At the DFT-HSE06 level, SrNa2SbH [P4/mmm] (cell parameters taken from Na2CaSbH) shows a computed energy gap of 0.7 eV.

According to r2SCAN+D3(BJ), BaPtO3 [Cmcm] has a computed energy gap of 1.1 eV.

According to SOGGA, MoPd3Se5 [R3] has an average volume per atom of 18 Å³ per atom.

At the rMS-RPBEl level, Al2In [C2/m] shows an average volume per atom of 20 Å³ per atom.

According to HSE12s, SnCuHf2 [P4/mmm] has a compression modulus of 114 GPa.

According to EAM (force field), Zr2CoAl8 [P4/mmm] (remark: doubtful: it relaxed to a cell whose proportions differ from the given one's by over 8%) has an average volume per atom of 18 Å³ per atom.

At the DFT-PBEsol level, ordered In0.25Ga0.75As [Pmm2] shows an average volume per atom of 24 Å³ per atom.

At the SevenNet-0 (machine-learned potential) level, NbTaGe [Fmmm] (remark: without LO-TO splitting) shows a highest optical phonon frequency at Γ of 247 cm-1.

At the DFT-PBEsol level, PdPtTa2 [Cmmm] shows a DOS within ~0.2 eV of EF of 0.641 states/eV per atom, an avg. Fermi velocity vF of 5.473 10⁵ m/s, a G_VRH of 107.4 GPa, an aggregate Young's modulus Y (VRH) of 281.9 GPa, a νH of 0.313 and a polycrystalline longitudinal elastic wave velocity vl of 4.760 km s⁻¹.

At the r2SCAN+SOC level, Ru4Zr3HfSb4 [P-43m] shows an E_form of -0.6 eV per atom.

At the DFT (LDA) level, Zr5Ga [P4/mmm] shows an average volume per atom of 20 Å³ per atom.

According to DFT-PBEsol, Zn3Pt3Zr2Hf [Amm2] has an E_form of -0.8 eV per atom.